Calculated properties

At the rVV10 level, tetragonal hafnium selenide (Hf3Se2) (space group I4/mmm) shows an atomic volume of 22.0 Å³/atom.
At the WC level, CsHS3 (space group P21) shows a calculated energy gap of 1.63 eV.
According to r2SCAN meta-GGA, tetragonal GeNb2GaSb2 (space group P-4m2) has an atomic volume of 19.1 Å³/atom.
At the GGA-PBEsol level, orthorhombic AgCu2PS4 (space group Pmn21) (+1.6% uniaxial strain along [010]) (remark: doubtful) shows a one-third of the trace of the high-frequency dielectric tensor of 9.406 and an orientationally averaged refractive index in the long-wavelength limit of 3.067.
According to DFT-LDA, Mg2SSe (space group R-3m) has an atomic volume of 18.2 Å³/atom.
At the HSE06 hybrid DFT level, tetragonal intermetallic WNb2Rh3 (space group P4/mmm) (remark: without LO-TO splitting) shows a highest phonon wavenumber at q = 0 (without LO–TO splitting) of 225 cm⁻¹.
According to GGA-PBEsol, hexagonal intermetallic SrPt2Hg3 (space group P6/mmm) (remark: without LO-TO splitting) has a highest phonon wavenumber at q = 0 (without LO–TO splitting) of 174 cm⁻¹.
At the HISS level, tetragonal silver cobalt tin sulfide (Ag2CoSnS4) (space group I-42m) (-0.8% biaxial strain in the (100) plane) shows a largest local spin magnetic moment μ_spin of 2.644 Bohr magnetons, an E(ε) − E(0) of 0.485 meV/atom and a mean in-plane stress σ∥ (positive = tensile) of -0.428 GPa.
According to PET-OMat-S (machine-learned potential), rhombohedral intermetallic ZrTaFeAl3 (space group R3m) (remark: without LO-TO splitting) has a highest phonon wavenumber at q = 0 (without LO–TO splitting) of 490 cm⁻¹.
At the HSE06 hybrid DFT level, orthorhombic scandium vanadium nitride (ScV2N3) (space group Immm) (on the lattice of ScTi2N3) shows a density of electronic states g(E) within roughly 0.2 eV on either side of the Fermi level of 0.481 states/eV per atom.
At the HSE06+D3(BJ) level, rhombohedral HfTeH2 (space group R-3m) shows a calculated energy gap of 0.37 eV.
At the r2SCAN meta-GGA level, orthorhombic intermetallic TiRh2Zn (space group Pmmm) shows a density of electronic states g(E) within roughly 0.2 eV on either side of the Fermi level of 0.253 states/eV per atom, an average Fermi velocity of 2.509 10⁵ m/s, a free-carrier plasma energy averaged over all directions of 2.426 eV and a mean ρ0 × λ over crystal directions of 36.48 10⁻¹⁶ Ω m².
According to r2SCAN meta-GGA, tetragonal intermetallic TiTa7 (space group P4/mmm) has a lowest zone-center optical phonon frequency (negative if imaginary) of 78.73 cm⁻¹.
According to r2SCAN meta-GGA, L10 AuCu (-2% uniaxial strain along [100]) has a density of electronic states g(E) within roughly 0.2 eV on either side of the Fermi level of 0.247 states/eV per atom, an average Fermi velocity of 11.35 10⁵ m/s and an axial stress under uniaxial loading (tensile positive) of -3.236 GPa.
At the HSE12s level, CaLa2AlO (space group P4/mmm) shows a bulk elastic modulus of 66 GPa.
At the PBE0 level, cubic Mg2GeSe4 (space group Fd-3m) (at 4.5 GPa) shows an atomic volume of 21.4 Å³/atom.
According to r2SCAN meta-GGA, orthorhombic magnesium copper oxide (MgCuO2) (space group Cmme) (+1.5% uniaxial strain along [010]) has a lowest zone-center optical phonon frequency (negative if imaginary) of 131.5 cm⁻¹.
At the HISS level, Ti2VIr2CuGa2 (space group P-4m2) shows a calculated energy gap of 0.00 eV.
According to PET-OMat-S+D3(BJ) (machine-learned potential), tetragonal scandium aluminum nitride (ScAlN2) (space group P-4m2) (-2% biaxial strain in the (001) plane) has an average lattice thermal conductivity at 300 K of 102.6 W/mK, a lattice thermal conductivity perpendicular to the c axis at 300 K of 120.1 W/mK, a c-axis component of the lattice thermal conductivity tensor at 300 K of 67.58 W/mK and a directionally averaged lattice thermal conductivity at 300 K without isotope scattering of 102.7 W/mK.
At the GGA-PBEsol level, tetragonal intermetallic RuRh2Al3 (space group P4/mmm) (on the lattice of RuCo2Al3) shows a ρab (phonon-limited, 300 K) of 4.269 μΩ·cm, a phonon contribution to the c-axis resistivity at 300 K of 3.610 μΩ·cm, an e-ph coupling constant of 0.134 and an electronic mean free path at T = 300 K of 45.15 nm.
According to r2SCAN meta-GGA, orthorhombic lutetium zinc antimonide (Lu2ZnSb) (space group Amm2) has an e-ph coupling constant of 0.335 and an electronic mean free path at T = 300 K of 5.811 nm.
At the HSE12s level, YTi2Al4 (space group I4/mmm) shows a density of electronic states g(E) within roughly 0.2 eV on either side of the Fermi level of 0.681 states/eV per atom.
According to r2SCAN meta-GGA, tetragonal Zn3S2Te (space group I-4m2) (-1% uniaxial strain along [001]) has an average lattice thermal conductivity at 300 K of 12.19 W/mK, a lattice thermal conductivity perpendicular to the c axis at 300 K of 14.00 W/mK and a directionally averaged lattice thermal conductivity at 300 K without isotope scattering of 12.84 W/mK.
According to WC, tetragonal Ca2CdNSb (space group P4/mmm) (on the lattice of Ca2ZnNSb) has a density of electronic states g(E) within roughly 0.2 eV on either side of the Fermi level of 0.067 states/eV per atom.